Simulation summary

wurtzite GaN doped with 50% Y on the cation sites, no applied stress, one quasirandom Ga24Y24N48 supercell, single-domain homogeneous reversal by way of the h-BN-type structure by r2SCAN+rVV10 -> volume per cation site at the transition state 28.09 Å^3, c/a at the transition state 1.323, theoretical E_g (at the transition state) 1.5 eV
gaseous MoCl, name: molybdenum monochloride by ωB97X-D3(BJ) -> d(Mo–Cl) 2.291 Å
Nb/N co-doped HfO2 (antipolar o-phase, Pbca, 12.5% Nb on cation sites, 6.25% N on anion sites), fully relaxed, single Hf28Nb4O60N4 SQS by r²SCAN (remark: not checked against measurements) -> ΔE vs. Pca2_1 -2.9 meV per formula unit
SiH3Cl adsorbed on Si-terminated PtSi(011) (axes b < a < c) by optB88-vdW//rev-vdW-DF2 (remark: the same calculation in rev-vdW-DF2 missed its lab check on binding energies) -> Gibbs free energy change on adsorption (harmonic) at 200 °C and 10 Pa 0.68 eV, Gibbs free energy change on adsorption (harmonic) at 300 °C and 10 Pa 0.89 eV, Gibbs free energy change on adsorption (harmonic) at 400 °C and 10 Pa 1.10 eV
c-indium sesquioxide, nearest-neighbor N_{O}–Ge_{In} pair, charge +1, spin 1/2, on the In site with 6 O at a mean 2.18 Å, about C1 symmetry, nucleus: In with 5 O at 2.13 to 2.32 Å and 1 N at 2.25 Å, 2.25 Å from the atom with the most spin by PBEsol on HSE06 geometries (remark: this charge is never the stable one) -> ¹¹⁵In nuclear quadrupole coupling constant 99.6 MHz, net spin within the atom's Voronoi cell -0.005 electrons
SiO2/Si3N4 interface, Si atom (bonded to 4 O at 1.58 to 1.62 Å; 4.8 Å into the amorphous SiO2 from the interface) in a stack by HSE06 ΔSCF (remark: atoms' shifts narrowly missed their lab check; one small model of the interface; the frozen core made Si's shifts 12% too large in test molecules; includes this model's interface dipole) -> Si 2p core-level shift with respect to the mean binding energy in the a-Si3N4 interior 1.31 eV
adsorbed HF on a bare α-Al2O3 (0001) surface, coverage 0.73 per nm², reacted: split into F (on Al) and H (on O), 1 F-H bond opened by r2SCAN+rVV10 -> non-local dispersion part of the adsorption energy -0.06 eV
HCHO on the Sc/Si-terminated ScSi(010) surface (c < a < b setting) by r2SCAN+rVV10//rev-vdW-DF2 (remark: the same calculation in rev-vdW-DF2 missed its lab check) -> E_ads (negative if bound) -2.30 eV, formation energy relative to CH4(g), H2O(g) and H2(g) 0.31 eV
gas-phase reaction Al(CH2CHCH2)(N(CH3)2)2 → Al(CH2CHCH2)(N(CH3)2) + N(CH3)2 by r2SCAN+rVV10//PBE0-D3(BJ) (remark: not checked against measurements) -> heat of reaction, ΔH, at 298 K 335.1 kJ mol⁻¹
zircon-type hafnium orthosilicate, Y_{Si} by DD-RSH-CAM (remark: this method missed its lab check on levels) -> ZPL position for electron capture by a center of charge 0 6.20 eV, Franck–Condon relaxation energy on electron trapping by the 0 charge state 1.80 eV, mean phonon energy ħω for electron capture at q = 0 87 meV, classical barrier height E_b for radiationless electron capture at defect charge 0 2.67 eV, emission maximum assuming radiative electron capture by a center of charge 0 4.39 eV, emission linewidth at 300 K for electron capture by the 0 charge state 0.97 eV
gaseous BCl(NEt2), name: chloro(diethylamido)boron by ωB97M-V//ωB97X-D3(BJ) -> boron 2p content of the orbital containing the added electron in the relaxed negative ion 41 %, boron 2s content of the orbital containing the added electron in the relaxed negative ion 36 %, chlorine 3p content of the orbital containing the added electron in the relaxed negative ion 9 %, proportion of the added electron's orbital lying outside the occupied shells of the free atoms at the optimized anion geometry 7 %, root-mean-square (RMS) radius of the orbital occupied by the extra electron in the geometry-optimized anion 1.8 Å
an isolated pair of neutral C and Hg atoms, lowest electronic state found, head-on collision, by centre-of-mass energy by scalar-relativistic PBE0 (remark: not checked against measurements) -> internuclear separation at closest approach for E = 1 eV 1.667 Å, internuclear separation at closest approach for E = 3 eV 1.544 Å, internuclear separation at closest approach for E = 10 eV 1.344 Å, internuclear separation at closest approach for E = 30 eV 1.125 Å, internuclear separation at closest approach for E = 100 eV 0.875 Å, internuclear separation at closest approach for E = 300 eV 0.666 Å
gas-phase reaction [WH5]2 → 2 WH5 by r2SCAN-D4//PBE0-D3(BJ) (remark: not checked against measurements) -> dissociation enthalpy at 298 K 376.7 kJ mol⁻¹
antipolar Pbca-HfO2 with 9.38% of the host cations replaced by calcium and 4.69% of the oxygen sites left vacant to compensate, fully relaxed, single Hf29Ca3O61 SQS by GGA-PBEsol (remark: not checked against measurements; the polar phase is strongly distorted; a more distorted form of the stress-free polar phase is lower) -> ΔE vs. Pca2_1 -12.5 meV per formula unit
bare Ir(111), C atom (bonded to H, 2 C and Hf; one of 5 alike) of intact adsorbed HfCp(NMe2)3, coverage 0.98 per nm² by RPBE ΔSCF on r2SCAN+rVV10 geometries (remark: not checked against measurements; the hole is probably overscreened in this small cell; a charge-transfer final state, so the main line may lie higher) -> core-level C 1s binding-energy shift (relative to C bonded to H, 2 C and Hf in gaseous HfCp(NMe2)3, after adding the adsorbate-free surface's work function) 0.53 eV
gaseous HCl⁻, doublet, in loosely held pieces, anion of: hydrogen chloride by ωB97X-D3(BJ) (remark: the ion is at best metastable) -> zero-point vibrational energy 0.031 eV, vibrational constant ω_e 495 cm⁻¹
MgCu4In (F-43m, No. 216), r2SCAN lattice parameters and atomic positions by LAK + Boltzmann transport with a constant relaxation time (remark: the same calculation in r2SCAN missed its lab check on Hall coefficients for a constant mean free path; the mean Hall coefficient's sign depends on the scattering that is assumed) -> normal Hall coefficient at 295 K (low field, negative for n-type conduction) -0.307 ×10⁻¹⁰ m³/C
short-circuited capacitor of tetragonal P4mm PbTiO3(001) with Ir-terminated IrAl(001) electrodes, 16 cation planes thick, ending in TiO2 below and PbO above, CsCl-type IrAl strained to fit the film, abrupt single-domain model by LDA on r2SCAN+rVV10 geometries (remark: not checked against measurements; the electrode is strained by up to 8.3%; carriers spilled into the film in r2SCAN+rVV10, so barriers and fields reflect a pinned band edge, not the interface) -> interface-averaged electron Schottky barrier in the up-polarized state minus that in the down-polarized state 0.41 eV
monoclinic hafnium dioxide, nearest-neighbor H_{i}–H_{i} pair, total magnetic moment 0 μB for q = 0 and 1 μB for q = -1 by r²SCAN (remark: one charge is never the lowest (negative U); one charge would lose its carrier to a band; from an extrapolated curve; such values missed their lab check) -> Franck–Condon shift d_FC in charge state -1, from the geometry of charge state 0 1.20 eV
Rh(CH3)(PF3)2/Rh(111) adsorption system by optB88-vdW//rev-vdW-DF2 (remark: the same calculation in rev-vdW-DF2 missed its lab check) -> reaction energy of formation from solid rhodium and the gases CH4, HF, PH3 and H2 -4.74 eV
isolated neutral Fe–Hg diatomic system, lowest-energy state found, separate α and β spatial orbitals by scalar-relativistic MP2 (remark: less sure, as one determinant describes the pair poorly; unlike r2SCAN's) -> 2M_S at R = 1.6 Å 2
SiO2 layer on the (110) surface of silicon, Si atom (bonded to 1 H at 1.47 Å, 2 O at 1.62 to 1.63 Å and 1 Si at 2.34 Å; 1.4 Å into the amorphous SiO2 from the interface) in a stack by HSE06 ΔSCF (remark: atoms' shifts narrowly missed their lab check; one small model of the interface; the frozen core made Si's shifts 12% too large in test molecules; includes this model's interface dipole) -> core-level shift (CLS) of Si 2p from its mean binding energy at interior sites of the silicon layer 1.90 eV
P-doped Ge (Fd-3m, 8.1×10²⁰ cm⁻³, 1.85 at.% substitutional P), neutral dopants in a periodic supercell, undoped r2SCAN lattice parameters, without SOC, CBM taken at L by HSE06 on r2SCAN geometries (remark: not checked against measurements) -> carrier group velocity at the Fermi surface divided by that of the pristine host band, corrected for the array's zone folding 0.97, unfolded spectral weight at the Fermi level 89 %, P character of the band at the Fermi surface 6.9 %, replaced-atom character of the undoped band at the Fermi surface 1.9 %
amorphous In-Ga-Zn oxide (In:Ga:Zn = 2:2:1), Ga atom (bonded to 5 O at 1.88 to 2.22 Å), defect-free, quenched sample 3 by r2SCAN with semicore states (remark: such values missed their lab check; a learned potential made the glass) -> ⁷¹Ga quadrupolar coupling constant C_Q -29.3 MHz